Calculated properties

A surface Ru atom (bonded to 9 Ru, and to N of the adsorbate; 1.2 Å below the adsorbate-free surface's top heavy atom) beside intact adsorbed NH2 on Ru(0001), with a quarter layer of O in hcp hollows (2×2) (coverage 0.99 per nm²) was studied in RPBE ΔSCF on r²SCAN+rVV10 geometries, where its Ru 3d5/2 binding energy (referenced to the Fermi level, calibrated to one measured line) equals 279.77 eV and its Ru 3d5/2 BE shift from the substrate signal equals -0.23 eV.
Within detailed balance with unit sticking on r²SCAN+rVV10//rev-vdW-DF2, Si2H6 surface species on a CoSi2(111) slab with silicon termination (remark: the same calculation in rev-vdW-DF2 missed its lab check on binding energies; an adsorbed state has a lower form, perhaps behind a barrier) is found to have a lg(k_des/s⁻¹) at T = 200 °C of 12.0, a lg(k_des/s⁻¹) at T = 300 °C of 12.4 and a lg(k_des/s⁻¹) at T = 400 °C of 12.7.
Within transition-state theory on optB88-vdW//r²SCAN+rVV10, the reaction Mo(cht)(CO)3 → Mo(cht)(CO)2* + CO* (Mo(cht)(CO)3 = tricarbonyl(cycloheptatriene)molybdenum) at a full inhibitor layer of butylphosphonic acid (bound by BuPO3H2 → PC4H10O3* + ½ H2; 5.9 per nm²), less one molecule per cell, on bare molybdenum(110) (cell footprint 1.54 nm², gas pressure set to 10 Pa) (remark: not checked against measurements; from a constrained structure, not a true saddle; the final products' energy is unknown; the inhibitors move aside, over an unknown barrier; the reference layer relaxed to a lower form; with estimated vibrations) is found to have a base-10 logarithm of the per-site net rate in s⁻¹ at 150 °C, assuming no competing reactions of -88.1, a base-10 logarithm of the per-site net rate in s⁻¹ at 250 °C, assuming no competing reactions of -72.2 and a base-10 logarithm of the per-site net rate in s⁻¹ at 350 °C, assuming no competing reactions of -61.2.
Within scalar-relativistic r²SCAN, an isolated neutral Mg–Ta atom pair (lowest-lying electronic state obtained) is found to have an energy gap between the two lowest electronic configurations found at 2.6 Å of 0.17 eV.
Within B2GP-PLYP-D3(BJ)//ωB97X-D3(BJ), H⁻ formation from gaseous AsHI by electron-induced ion-pair dissociation, leaving AsI⁺ (remark: not checked against measurements) is found to have a thermodynamic threshold energy at 0 K of 10.50 eV.
Within ωB97M-V, the gas-phase reaction Hf(MeCp)Et3 → Hf(MeCp)HEt2 + C2H4 is found to have a modulus of the imaginary harmonic frequency of the transition structure of 220 cm^-1, a R_TS(C-H) for bond breaking of 1.881 Å, a R_TS(Hf-C) for bond breaking of 2.546 Å and a r‡(Hf···H), forming of 1.883 Å.
Within scalar-relativistic PBE0, an isolated neutral Ca–Sb atom pair (state: lowest found, energy reference: free atoms) (remark: not checked against measurements) is found to have an energy relative to the separated atoms at R = 2 Å of 3.493 eV, an energy relative to the separated atoms at R = 2.2 Å of 1.095 eV, an energy relative to the separated atoms at R = 2.4 Å of -0.242 eV and an energy relative to the separated atoms at R = 2.6 Å of -0.921 eV.
Substitutional Cu (CuW) in W (Im-3m) was studied in RPBE + defect scattering theory (remark: spin-orbit coupling would change it), where its residual resistivity per atomic percent in the dilute limit equals 8.00 μΩ cm per at.%.
the gas-phase reaction GeCl3(SMe) → GeCl3 + SMe was studied in CCSD(T)//PBE0-D3(BJ) (remark: not checked against measurements), where its reaction enthalpy for bond cleavage at 298 K equals 302.8 kJ mol⁻¹.
Within PBEsol ΔSCF on HSE06 geometries, an O atom (bonded to 3 Hf at 2.06 to 2.16 Å; 3.5 Å from the defect's centre; 3.1 Å into the monoclinic HfO2 from the interface) at an O vacancy with added 2 H (charge +2; 0.9 Å into the monoclinic HfO2 from the interface) in a stack of m-phase HfO2(001) on an amorphous SiO2 layer (remark: atoms' shifts narrowly missed their lab check; one small model of the interface) is found to have a change in the same atom's O 1s binding energy on introducing the defect of 0.51 eV, an O 1s core-level shift in the initial-state approximation, with respect to the same atom in the absence of the defect of 0.58 eV and a final-state term of ΔE_B(O 1s) relative to the same atom in the defect-free model of -0.07 eV.
Within BEEF-vdW on rev-vdW-DF2 geometries, an ordered monolayer of the carboxylic acid C19H38O2 (R-COOH → RCOO* + ½ H2, R = octadecyl) on (100) face of bare copper (1-molecule cell, 3.94 molecules/nm²) (remark: not checked against measurements) is found to have a per-molecule reaction energy ΔE_r (from the uncoated surface and gaseous reactant, ΔE_r < 0 favorable) of -1.74 eV and a work function Φ of the uncoated substrate of 4.73 eV.
Within PBEsol on rescaled r²SCAN geometries, a self-supporting film (orientation (100), thickness 0.8 nm) of Al (Fm-3m) (4-layer slab at 300 K, current in the [011] direction) (remark: not checked against measurements) is found to have a G_ball/W of 15.7 G₀/nm, a ballistic conductance per unit area of 1.51 ×10¹⁵ S/m², a ballistic G/A as a fraction of the bulk value of 1.04 and a conductivity relative to bulk at the same constant relaxation time of 0.970.
Within r²SCAN, one Cl atom replacing one O atom in a-InGaZnO4 cooled at a rate of 3 K ps⁻¹ (remark: a learned potential made the glass; not checked against measurements; some of its traps are shallow in r2SCAN, and may ionise in a larger cell) is found to have a std. dev. of the charge-state transition level ε(+1/-1) over sites of 0.10 eV.
Within r²SCAN+rVV10, the ligand transfer F* + Sn(acac)2 → acac* + SnF(acac), which hands acac to a top Zr atom (originally bonded to 6 F) on β-ZrF4(-111) (1.80 nm² cell) is found to have a bond length of the newly formed O–Zr bond in the product state of 2.07 Å.
thermal ALD of Rh on Rh(111) using RhF6 and N2H4 (doses: 10 Pa for 2 s then 100 Pa for 10 s, with 5 s purges) was studied in a mean-field microkinetic model on rev-vdW-DF2 (worse than guessing on published processes) (remark: this model missed its lab check; saturation is unsure, as dense layers rebuild the surface; by-products leave only because the model's crowding weakens their binding; self-limited growth; the outcome rests on a by-product's vapour pressure, which is very unsure), where its net Rh deposition per ALD cycle at 100 °C equals 4.0 atoms/nm².
Within PBE0-D3(BJ)//ωB97X-D3(BJ), the gas-phase dissociative electron attachment e⁻ + RhCp(CO)(PF3) → RhCp(PF3)⁻ + CO (remark: not checked against measurements) is found to have a thermodynamic threshold energy at 0 K of 0.78 eV.
A surface Hf atom (bonded to 6 O, and to O of the adsorbate; 3.2 Å below the adsorbate-free surface's top heavy atom) beside intact adsorbed HCOOH on amorphous HfO2 with 6.7 OH per nm² (coverage 0.84 per nm²) was studied in r²SCAN on r²SCAN+rVV10 geometries (remark: one small patch, and a learned potential made the glass; at best metastable, as a reacted form is lower), where its atoms-in-molecules (AIM) charge on Hf in the ground state equals 2.65 e and its Q_Bader of Hf (final state, incl. core-hole charge) equals 2.79 e.
Within HSE06+rVV10 on r²SCAN+rVV10 geometries, one platinum atom on free-standing monolayer 1H-MoS2 with oxygen in place of one sulfur of the upper face (remark: the same calculation in r2SCAN+rVV10 missed its lab check) is found to have an E_bind at the most favourable binding site, free-atom reference, positive when bound of 2.87 eV, a penetration transition-state energy vs. free atom of 1.56 eV, an energy of the lowest-energy site referenced to the adatom on the pristine sheet of 0.01 eV and an E_TS for penetration vs. adatom on the pristine sheet of 4.44 eV.
Within HSE06 on r²SCAN geometries, an O atom (bonded to 2 In, 1 Ga and 1 Zn; to 2 In and 1 Ga without the defect; 3.25 Å from the defect) at interstitial H (charge -1; as a hydroxyl; nearest metals In at 2.7 Å, In at 2.7 Å, In at 2.9 Å, In at 3.0 Å and Ga at 3.0 Å) in amorphous In-Ga-Zn oxide (In:Ga:Zn = 3:1:1) (remark: such values missed their lab check; a learned potential made the glass; metals trap two of the electrons, and in HSE06 such forms are almost never as stable as charge +1) is found to have a C_Q (e²qQ/h) of ¹⁷O of 3.81 MHz.
Within transition-state theory on ωB97M-V//PBE0-D3(BJ), the gas-phase reaction SiH3(NSi2H6) + H2O → SiH2(NSi2H6)(OH) + H2 (NSi2H6: disilylamido) (remark: not checked against measurements; the barrier from the reactants' complex may be much higher) is found to have a log10 of the pseudo-first-order rate coefficient (s⁻¹) at 200 °C under 100 Pa of the co-reactant of -12.2, a log10 of the pseudo-first-order rate coefficient (s⁻¹) at 300 °C under 100 Pa of the co-reactant of -9.6 and a log10 of the pseudo-first-order rate coefficient (s⁻¹) at 400 °C under 100 Pa of the co-reactant of -7.8.
Within ωB97M-V//ωB97X-D3(BJ), the reaction IF7(g) + e⁻ → IF6⁺(g) + F(g) + 2e⁻ (remark: not checked against measurements) is found to have a thermodynamic threshold energy at 0 K of 11.95 eV.
an added molybdenum atom in borosilicate glass with B:Si = 4:15 (defect charge +1, E_F at mid-gap, mean over cells (lowest-energy site in each)) was studied in HSE06 on r²SCAN geometries (remark: not checked against measurements; the glass is a bond-switching model), where its E_sol vs. isolated Mo atom equals -1.38 eV.
Within r²SCAN+rVV10, SiH2 adsorbed on the clean anatase TiO2(101) surface (associative (non-dissociative) adsorption at 0.86 nm⁻²) (remark: the gap nearly closes, so it's sensitive to the cell and method) is found to have a d_min(Si_ads-O_surf) of 1.67 Å and a largest change in d(Si–H) from the free to the adsorbed molecule of -0.045 Å.
Within r²SCAN-D4//ωB97X-D3(BJ), dissociative ionization of gaseous WOBr2 into WBr2 + O⁺ + 2 e⁻ by electron impact (remark: not checked against measurements; a ground state's spin is unsure) is found to have a thermodynamic threshold energy at 0 K of 21.51 eV.
Within LAK + Boltzmann transport with a constant mean free path, BaCu2As2 (I4/mmm) (r2SCAN structure) (remark: the same calculation in r2SCAN missed its lab check) is found to have an ordinary R_H at 295 K (H ∥ a, low-field limit, negative if electron-like) of 1.08 ×10⁻¹⁰ m³/C, a normal Hall coefficient at 295 K in a weak magnetic field parallel to c (negative for n-type conduction) of 1.31 ×10⁻¹⁰ m³/C and a direction-averaged ordinary low-field Hall coefficient R_H at 295 K (negative for electrons) of 1.16 ×10⁻¹⁰ m³/C.
Within transition-state theory on rev-vdW-DF2//r²SCAN+rVV10 (no better than guessing on published processes), the initial uptake of BCl3 with no inhibitor on bare Si(100), with buckled dimers (p(2×2)) versus amorphous Si2N2O with 1.7 NH2, 3.4 OH and 3.4 NH per nm² (under 10 Pa of precursor) (remark: this method missed its lab check on sticking probabilities; first steps on ideal surfaces, not a film's selectivity; one patch of a glass that a learned potential made; the limits are for a further step that takes 1 s or no time; the slab has a lower form; this approach missed its lab check on selectivity; uptake on bare Si may be too high) is found to have a lower bound on log10 of the ratio of the uptake rate on bare Si to that on Si2N2O at 500 °C of -2.4, a lower bound on log10 of the ratio of the uptake rate on bare Si to that on Si2N2O at 600 °C of -3.6, an upper limit at 500 °C of log10(uptake rate on bare Si / uptake rate on Si2N2O) of 0.3 and an upper limit at 600 °C of log10(uptake rate on bare Si / uptake rate on Si2N2O) of 0.6.
Within r²SCAN ΔSCF on r²SCAN+rVV10 geometries, a B atom (bonded to 3 F, and to N of the surface) of intact adsorbed BF3 on β-Si3N4(0001) with 6.0 NH2 and 6.0 NH per nm² (coverage 0.67 per nm²) (remark: its lab check passed, but had no case like this) is found to have an E_B(B 1s) (adsorbate-free surface E_vac = 0, calibrated to one experimental line) of 197.65 eV.
Within r²SCAN+SOC + Boltzmann transport with a constant mean free path, Ta3S2 (Aem2) (r2SCAN cell and atomic positions, with b > a > c) (remark: not checked against measurements; its Fermi surface is small, so slight doping could change this greatly) is found to have an orbital contribution to the transverse MR ratio (3-axis avg., B·λ = 100 T·nm) of 7.3 %, an orbital contribution to the transverse MR ratio (3-axis avg., B·λ = 1000 T·nm) of 160 %, a longitudinal orbital magnetoresistance Δρ/ρ at Bℓ = 100 T nm, averaged over three axes of 2.7 % and a longitudinal orbital magnetoresistance Δρ/ρ at Bℓ = 1000 T nm, averaged over three axes of 27 %.
Within r²SCAN, bulk InP (F-43m) in which 1.56% of the phosphorus sites are occupied by sulfur (impurity density 3.1×10²⁰ cm⁻³) (periodically repeated neutral impurity, at the pure host's r2SCAN+rVV10 lattice constants, SOC not included) (remark: not checked against measurements) is found to have an rms electron–defect scattering matrix element of the dopant multiplied by supercell volume Ω, for q = 0.93 Å⁻¹ at 0.88 eV from the conduction band edge of 130 eV Å³.
Within optB88-vdW//rev-vdW-DF2, the elementary step cyclo[C(CH3)N(CH3)SiHN(CH3)]* → cyclo[C(CH3)N(CH3)SiN(CH3)]* + H* on the Ir(111) surface (remark: the same calculation in rev-vdW-DF2 missed its lab check) is found to have an activation energy (E_a) relative to the adsorbed reactant state of 1.16 eV.
Within RPBE, B diffusing interstitially in Au (path: the lowest for long-range travel) is found to have an activation energy for migration of 0.60 eV.
gaseous MoMe(CO)2 (name: dicarbonyl(methyl)molybdenum) was studied in binary-encounter-Bethe (BEB) theory on Hartree-Fock orbitals with an ωB97M-V threshold (remark: not checked against measurements; Hartree-Fock's electronic state may differ from DFT's), where its total electron ionization cross section at 50 eV equals 13.4 Å², its total electron ionization cross section at 70 eV equals 14.3 Å², its total electron ionization cross section at 100 eV equals 14.1 Å², its total electron ionization cross section at 200 eV equals 11.5 Å², its total electron ionization cross section at 500 eV equals 6.92 Å² and its total electron ionization cross section at 1000 eV equals 4.24 Å².